Relaxed structures from a DFT study of Cu on In's site at the In core of the Lomer edge dislocation in InP (F-43m)

They can include metastable forms and reference structures, such as a clean host or a free molecule. Learned potentials proposed many of the starting structures, and made any amorphous part.

The defect in the dipole's cell (CuIn279P280, charge +2), relaxed in r2SCAN:
560
Lattice="20.6708 -20.9767 -2.0937 20.6722 20.9767 2.0832 0 0 16.707" pbc="T T T"
In 20.691 -18.76 -0.004
P 22.853 -17.26 -0.007
P 18.72 -17.203 -0.004
In 21.262 -12.778 -0.009
In 25.407 -12.827 -0.017
In 17.205 -12.643 -0.004
In 13.127 -12.446 -0.003
P 27.554 -11.359 -0.01
P 23.356 -11.282 -0.013
P 19.281 -11.201 -0.008
P 11.018 -11.089 -0.003
P 15.225 -11.091 -0.004
In 8.933 -6.919 -0.002
In 13.077 -6.896 -0.016
In 17.197 -6.835 -0.003
In 21.211 -6.75 -0.006
In 25.361 -6.743 -0.007
In 29.581 -6.656 -0.008
In 33.798 -6.654 -0.008
P 10.99 -5.509 -0.015
P 6.938 -5.409 -0.01
P 15.109 -5.433 0.007
P 19.131 -5.231 -0.004
P 23.24 -5.229 -0.006
P 27.414 -5.179 -0.007
P 35.964 -5.176 -0.009
P 31.689 -5.063 -0.008
In 9.632 -1.226 0.028
In 5.688 -0.851 0.006
In 1.546 -0.768 0.002
In 16.338 -0.838 0.008
In 20.488 -0.763 -0.002
In 24.692 -0.734 -0.005
In 38.687 -0.734 -0.009
In 28.968 -0.646 -0.007
In 34.411 -0.646 -0.008
In 12.369 -1.153 0.066
P 20.218 -20.205 2.083
In 23.117 -15.786 2.082
In 18.993 -15.738 2.085
P 25.282 -14.328 2.08
P 21.105 -14.25 2.082
P 17.109 -14.07 2.087
In 19.299 -9.757 2.083
In 23.374 -9.779 2.08
In 27.549 -9.807 2.081
In 11.017 -9.687 2.084
In 15.21 -9.681 2.079
P 8.916 -8.318 2.086
P 13.108 -8.303 2.074
P 17.271 -8.252 2.084
P 25.453 -8.265 2.081
P 21.322 -8.232 2.081
P 29.618 -8.213 2.08
In 11.024 -4.126 2.094
In 7.046 -4.009 2.09
In 14.997 -4.004 2.092
In 18.915 -3.767 2.085
In 23.026 -3.742 2.083
In 27.265 -3.665 2.081
In 36.114 -3.664 2.08
In 31.689 -3.512 2.08
P 9.071 -2.585 2.102
P 12.973 -2.58 2.088
P 5.237 -2.281 2.093
P 16.803 -2.275 2.088
P 20.89 -2.219 2.083
P 25.05 -2.206 2.082
P 38.329 -2.205 2.079
P 29.363 -2.115 2.081
P 34.015 -2.115 2.08
In 8.513 2.009 2.093
In 13.545 2.028 2.097
In 4.202 2.181 2.09
In 17.841 2.193 2.087
In 22.018 2.219 2.084
In 26.105 2.254 2.083
In 37.276 2.254 2.079
In 29.915 2.762 2.081
In 33.466 2.762 2.081
P 11.025 3.206 2.087
P 6.46 3.596 2.082
P 15.59 3.619 2.086
P 19.862 3.726 2.084
P 23.989 3.773 2.083
P 27.809 4.078 2.082
P 35.573 4.078 2.081
P 31.691 4.478 2.081
In 8.944 8.005 2.083
In 13.099 8.012 2.085
In 17.317 8.176 2.083
In 21.455 8.212 2.083
In 25.503 8.333 2.082
In 29.58 8.531 2.081
P 11.019 9.601 2.084
P 15.159 9.628 2.084
P 19.366 9.715 2.083
P 23.436 9.787 2.08
P 27.481 9.882 2.083
In 17.349 14.24 2.084
In 21.5 14.234 2.084
In 25.522 14.164 2.072
P 19.469 15.752 2.084
P 23.576 15.75 2.086
In 20.692 -18.761 4.171
P 22.853 -17.26 4.17
P 18.72 -17.204 4.172
In 21.26 -12.778 4.173
In 25.406 -12.827 4.177
In 17.197 -12.634 4.174
In 13.127 -12.442 4.174
P 27.554 -11.359 4.171
P 23.355 -11.281 4.174
P 19.281 -11.201 4.172
P 11.018 -11.084 4.175
P 15.218 -11.077 4.174
In 8.94 -6.917 4.175
In 13.099 -6.915 4.173
In 17.197 -6.829 4.172
In 21.213 -6.751 4.169
In 25.362 -6.743 4.169
In 29.581 -6.656 4.168
In 33.798 -6.654 4.168
P 11.018 -5.543 4.173
P 6.928 -5.428 4.176
P 15.113 -5.43 4.172
P 19.136 -5.232 4.17
P 23.242 -5.229 4.17
P 27.415 -5.179 4.169
P 35.963 -5.176 4.168
P 31.689 -5.063 4.168
In 9.66 -1.205 4.171
In 12.4 -1.216 4.171
In 1.55 -0.765 4.176
In 5.708 -0.842 4.175
In 16.336 -0.834 4.172
In 20.489 -0.764 4.171
In 24.692 -0.734 4.17
In 38.688 -0.734 4.167
In 28.968 -0.646 4.169
In 34.411 -0.646 4.168
P 7.928 0.613 4.173
P 14.117 0.619 4.173
P 3.741 0.737 4.176
P 18.303 0.745 4.172
P 22.491 0.773 4.171
P 26.702 0.832 4.171
P 36.678 0.833 4.167
P 30.574 1.38 4.169
P 32.807 1.381 4.169
In 11.024 4.809 4.174
In 6.66 5.097 4.174
In 15.394 5.115 4.173
In 19.598 5.202 4.172
In 23.715 5.239 4.172
In 27.696 5.512 4.17
In 35.685 5.512 4.169
In 31.69 5.83 4.17
P 8.921 6.437 4.174
P 13.124 6.443 4.173
P 17.438 6.669 4.173
P 21.61 6.737 4.172
P 25.598 6.903 4.171
P 29.587 7.144 4.171
P 33.794 7.144 4.17
In 11.019 11.166 4.174
In 15.162 11.179 4.173
In 19.345 11.216 4.172
In 23.419 11.234 4.167
In 27.488 11.286 4.168
P 17.259 12.72 4.173
P 25.447 12.742 4.163
P 13.089 12.767 4.173
P 21.395 12.758 4.172
In 19.684 17.237 4.173
In 23.796 17.211 4.174
P 21.819 18.758 4.173
P 9.072 -2.585 6.242
In 13.545 2.028 6.248
P 20.217 -20.204 6.26
In 23.124 -15.792 6.262
In 18.997 -15.739 6.26
P 21.112 -14.254 6.262
P 25.299 -14.347 6.27
P 17.112 -14.072 6.26
In 19.298 -9.756 6.261
In 23.37 -9.772 6.259
In 27.55 -9.804 6.259
In 11.017 -9.687 6.266
In 15.209 -9.681 6.268
P 8.916 -8.317 6.264
P 13.107 -8.302 6.273
P 17.269 -8.251 6.259
P 25.453 -8.263 6.259
P 21.319 -8.227 6.26
P 29.619 -8.211 6.258
In 11.024 -4.127 6.252
In 7.045 -4.007 6.262
In 14.997 -4.003 6.252
In 18.915 -3.767 6.257
In 23.025 -3.742 6.258
In 27.265 -3.665 6.257
In 36.114 -3.663 6.256
In 31.689 -3.512 6.257
P 12.971 -2.58 6.255
P 5.237 -2.28 6.258
P 16.803 -2.275 6.256
P 20.89 -2.219 6.259
P 25.05 -2.206 6.258
P 38.329 -2.205 6.255
P 29.363 -2.115 6.258
P 34.016 -2.115 6.256
In 8.512 2.009 6.255
In 4.201 2.181 6.262
In 17.841 2.193 6.257
In 22.017 2.219 6.258
In 26.105 2.254 6.259
In 37.276 2.254 6.255
In 29.915 2.762 6.257
In 33.467 2.762 6.257
P 11.024 3.206 6.26
P 6.461 3.597 6.264
P 15.59 3.618 6.26
P 19.861 3.726 6.26
P 23.989 3.773 6.259
P 27.809 4.077 6.258
P 35.572 4.078 6.257
P 31.691 4.477 6.257
In 8.944 8.005 6.265
In 13.099 8.012 6.262
In 17.318 8.176 6.262
In 21.458 8.214 6.26
In 25.505 8.336 6.259
In 29.581 8.535 6.258
P 11.019 9.601 6.263
P 15.159 9.628 6.262
P 19.367 9.716 6.261
P 23.438 9.792 6.26
P 27.482 9.889 6.259
In 17.348 14.239 6.261
In 21.499 14.234 6.26
In 25.515 14.151 6.26
P 23.576 15.748 6.26
P 19.467 15.752 6.26
In 20.698 -18.763 8.348
P 18.726 -17.206 8.348
In 21.262 -12.777 8.349
In 25.405 -12.821 8.349
In 17.205 -12.643 8.35
P 27.556 -11.358 8.347
P 23.354 -11.278 8.348
P 19.281 -11.201 8.35
P 15.225 -11.091 8.35
In 17.197 -6.834 8.347
In 21.21 -6.747 8.347
In 25.361 -6.741 8.346
In 29.581 -6.654 8.346
In 33.799 -6.653 8.345
P 15.108 -5.432 8.336
P 19.129 -5.229 8.347
P 23.24 -5.228 8.347
P 27.415 -5.178 8.346
P 35.964 -5.175 8.345
P 31.689 -5.062 8.345
In 9.63 -1.228 8.318
In 12.37 -1.156 8.28
In 5.686 -0.851 8.346
In 16.338 -0.838 8.337
In 20.488 -0.763 8.345
In 24.692 -0.734 8.346
In 38.687 -0.734 8.343
In 28.968 -0.646 8.346
In 34.411 -0.646 8.345
P 7.91 0.601 8.339
P 14.123 0.629 8.34
P 3.732 0.74 8.35
P 18.299 0.745 8.346
P 22.49 0.773 8.347
P 26.701 0.832 8.347
P 36.679 0.833 8.344
P 30.574 1.38 8.346
P 32.807 1.381 8.345
In 11.024 4.809 8.345
In 15.39 5.109 8.35
In 19.597 5.204 8.347
In 23.714 5.239 8.347
In 27.696 5.511 8.346
In 35.687 5.511 8.345
In 31.691 5.83 8.345
P 21.61 6.738 8.348
P 25.598 6.903 8.346
P 29.588 7.143 8.345
P 33.795 7.143 8.345
In 19.346 11.217 8.35
In 27.488 11.286 8.349
P 17.259 12.72 8.35
P 21.396 12.759 8.348
In 19.684 17.237 8.348
In 23.796 17.211 8.345
P 21.819 18.758 8.347
P 22.865 -17.269 8.35
In 13.126 -12.446 8.351
P 11.017 -11.089 8.352
In 8.932 -6.919 8.352
In 13.077 -6.895 8.363
P 10.989 -5.508 8.361
P 6.939 -5.406 8.363
In 1.546 -0.767 8.352
In 6.677 5.063 8.37
P 8.922 6.432 8.355
P 13.123 6.442 8.35
P 17.434 6.665 8.351
In 11.02 11.168 8.351
In 15.162 11.179 8.35
In 23.419 11.234 8.352
P 25.447 12.743 8.356
P 13.09 12.768 8.351
P 12.941 -2.619 10.336
P 20.236 -20.209 10.437
In 23.125 -15.791 10.435
In 18.999 -15.741 10.437
P 21.112 -14.254 10.436
P 25.296 -14.341 10.434
P 17.114 -14.075 10.438
In 19.297 -9.755 10.438
In 23.37 -9.77 10.435
In 27.55 -9.803 10.434
In 11.012 -9.693 10.442
In 15.216 -9.69 10.437
P 8.911 -8.322 10.438
P 13.111 -8.316 10.436
P 25.452 -8.262 10.435
P 17.267 -8.248 10.438
P 21.317 -8.226 10.436
P 29.619 -8.21 10.434
In 7.079 -3.96 10.435
In 15.018 -4.032 10.422
In 18.912 -3.768 10.434
In 23.023 -3.742 10.435
In 27.264 -3.664 10.434
In 36.116 -3.663 10.433
In 31.69 -3.511 10.434
P 5.231 -2.276 10.439
P 16.791 -2.27 10.434
P 20.884 -2.218 10.434
P 25.048 -2.206 10.435
P 38.332 -2.205 10.432
P 29.362 -2.115 10.434
P 34.017 -2.114 10.433
In 13.512 2.036 10.402
In 4.215 2.169 10.441
In 17.834 2.199 10.425
In 22.016 2.22 10.434
In 26.105 2.254 10.435
In 37.28 2.254 10.432
In 29.916 2.762 10.434
In 33.468 2.762 10.433
P 11.024 3.201 10.434
P 15.575 3.609 10.441
P 19.858 3.727 10.435
P 23.988 3.773 10.436
P 27.81 4.077 10.434
P 35.575 4.077 10.433
P 31.692 4.477 10.433
In 8.947 8.005 10.441
In 13.099 8.013 10.438
In 17.317 8.176 10.438
In 21.455 8.212 10.438
In 25.503 8.333 10.435
In 29.58 8.531 10.435
P 11.02 9.603 10.439
P 15.159 9.627 10.438
P 19.366 9.715 10.438
P 23.435 9.787 10.439
P 27.48 9.882 10.434
In 17.349 14.24 10.438
In 21.5 14.234 10.436
In 25.522 14.165 10.447
P 19.469 15.753 10.437
P 23.576 15.751 10.434
In 10.977 -4.142 10.479
P 9.096 -2.471 10.494
In 8.551 1.904 10.459
P 6.503 3.536 10.466
In 20.698 -18.764 12.526
P 22.866 -17.27 12.52
P 18.727 -17.207 12.524
In 21.262 -12.777 12.523
In 25.405 -12.821 12.52
In 17.203 -12.642 12.526
In 13.128 -12.448 12.527
P 27.556 -11.358 12.521
P 23.354 -11.278 12.521
P 19.281 -11.202 12.524
P 11.018 -11.093 12.528
P 15.224 -11.089 12.526
In 8.903 -6.93 12.529
In 13.104 -6.927 12.527
In 17.195 -6.829 12.525
In 21.209 -6.747 12.524
In 25.36 -6.741 12.523
In 29.581 -6.654 12.523
In 33.799 -6.653 12.522
P 10.999 -5.564 12.527
P 6.939 -5.383 12.53
P 15.103 -5.421 12.526
P 19.129 -5.227 12.525
P 23.239 -5.227 12.524
P 27.414 -5.177 12.523
P 35.965 -5.176 12.521
P 31.689 -5.062 12.522
Cu 9.033 -1.664 12.528
In 12.878 -1.497 12.527
In 5.745 -0.864 12.53
In 1.568 -0.774 12.53
In 16.389 -0.828 12.526
In 20.497 -0.768 12.525
In 24.692 -0.734 12.524
In 38.697 -0.735 12.52
In 28.969 -0.646 12.523
In 34.415 -0.646 12.521
P 8.114 0.378 12.526
P 3.777 0.723 12.529
P 14.086 0.658 12.526
P 18.315 0.769 12.525
P 22.491 0.776 12.524
P 26.701 0.833 12.524
P 36.686 0.832 12.52
P 30.576 1.38 12.522
P 32.809 1.381 12.522
In 11.029 4.803 12.527
In 6.673 5.075 12.527
In 15.387 5.111 12.526
In 19.594 5.201 12.525
In 23.713 5.238 12.524
In 27.695 5.509 12.523
In 35.688 5.509 12.522
In 31.691 5.828 12.522
P 8.925 6.43 12.527
P 13.122 6.442 12.527
P 17.433 6.664 12.526
P 21.607 6.734 12.525
P 25.597 6.901 12.524
P 29.587 7.14 12.523
P 33.796 7.14 12.522
In 11.02 11.169 12.527
In 15.162 11.179 12.527
In 19.346 11.217 12.526
In 23.419 11.235 12.527
In 27.485 11.281 12.522
P 17.259 12.72 12.526
P 25.448 12.742 12.531
P 13.09 12.769 12.527
P 21.395 12.759 12.525
In 19.687 17.236 12.526
In 23.798 17.204 12.523
P 21.825 18.757 12.524
P 20.217 -20.204 14.614
In 23.125 -15.793 14.609
In 18.998 -15.742 14.613
P 21.112 -14.255 14.61
P 25.299 -14.348 14.597
P 17.114 -14.075 14.614
In 19.297 -9.755 14.612
In 23.37 -9.772 14.61
In 27.55 -9.804 14.61
In 11.012 -9.692 14.614
In 15.216 -9.69 14.616
P 8.911 -8.323 14.619
P 13.111 -8.316 14.617
P 25.452 -8.263 14.611
P 17.267 -8.249 14.612
P 21.318 -8.227 14.612
P 29.619 -8.211 14.61
In 10.977 -4.142 14.577
In 7.081 -3.962 14.627
In 15.016 -4.031 14.629
In 18.912 -3.768 14.616
In 23.023 -3.743 14.613
In 27.264 -3.665 14.612
In 36.116 -3.663 14.61
In 31.69 -3.511 14.611
P 9.094 -2.472 14.562
P 5.233 -2.277 14.62
P 16.791 -2.27 14.618
P 20.884 -2.218 14.616
P 25.047 -2.206 14.613
P 38.333 -2.205 14.609
P 29.362 -2.115 14.612
P 34.017 -2.114 14.61
In 8.553 1.904 14.595
In 4.216 2.168 14.618
In 17.834 2.199 14.626
In 22.015 2.219 14.615
In 26.104 2.254 14.613
In 37.28 2.253 14.609
In 29.916 2.762 14.611
In 33.468 2.762 14.611
P 11.025 3.201 14.62
P 6.503 3.535 14.587
P 15.575 3.609 14.611
P 19.858 3.726 14.615
P 23.988 3.773 14.613
P 27.81 4.077 14.611
P 35.575 4.076 14.61
P 31.692 4.477 14.611
In 8.947 8.005 14.614
In 13.098 8.013 14.616
In 17.317 8.176 14.614
In 21.454 8.211 14.613
In 25.504 8.332 14.612
In 29.579 8.529 14.611
P 11.02 9.603 14.615
P 15.158 9.627 14.615
P 19.366 9.715 14.614
P 23.435 9.785 14.613
P 27.481 9.883 14.612
In 17.349 14.24 14.615
In 21.501 14.234 14.614
In 25.532 14.175 14.613
P 19.47 15.752 14.614
P 23.577 15.75 14.613
P 12.94 -2.618 14.717
In 13.512 2.036 14.65
P 7.91 0.602 16.715
P 14.125 0.631 16.713
P 3.733 0.739 16.709
P 18.299 0.745 16.704
P 22.49 0.774 16.702
P 26.701 0.833 16.701
P 36.679 0.833 16.698
P 30.574 1.381 16.7
P 32.807 1.381 16.7
In 11.024 4.809 16.709
In 6.678 5.062 16.684
In 15.39 5.109 16.702
In 19.596 5.202 16.704
In 23.714 5.238 16.702
In 27.695 5.51 16.7
In 35.688 5.509 16.699
In 31.691 5.828 16.699
P 8.922 6.432 16.7
P 13.123 6.442 16.703
P 17.434 6.665 16.701
P 21.608 6.736 16.702
P 25.598 6.901 16.701
P 29.587 7.141 16.7
P 33.796 7.141 16.699
In 11.02 11.168 16.704
In 15.162 11.179 16.703
In 19.346 11.217 16.702
In 23.419 11.235 16.698
In 27.485 11.281 16.702
P 17.259 12.72 16.703
P 25.448 12.742 16.694
P 13.09 12.768 16.704
P 21.395 12.759 16.702
In 19.687 17.236 16.702
In 23.799 17.204 16.704
P 21.826 18.757 16.703
